DFT results

Q: What does TM give for a neutral O vacancy (site 6 of 6) in MgCd3Zn2O6 (space group Cm) (24-atom cell, chemical potentials of the pure elements) (remark: doubtful: it includes the strain energy of another functional's geometry)?
A: The defect formation enthalpy ΔHf is 3.00 eV.

Task: estimate the mBEEF result for a vanadium substitutional on Nb (site 2 of 2) in Ta2Nb3CN4 (space group P-6m2) (1 out of 12).
Answer: energy of substitution 0.34 eV

Q: What does HSE03 give for Hf5Nb4C6 (space group P1)?
A: The theoretical band-gap energy is 0.00 eV.

Q: What does TM give for the PdCrO4 (100) surface (space group Cmmm) (t_film = 9.4 Å)?
A: The DOS near EF (about ±0.2 eV) is 0.391 states/eV per atom, the spin polarization near the Fermi level is 74.21 % and the largest local magnetic moment (spin contribution) is 1.840 μ_B.